Simulation summary

Compound  Space group  Functional  N(E) within ~0.2 eV of E$_F$ [states/eV per atom]
YScPd2Ga2  P-3m1  r2SCAN+SOC  0.531